When In2PI in No. 187 is calculated with LDA (VWN) (remark: doubtful), the CBM effective mass is 1.56 m_0.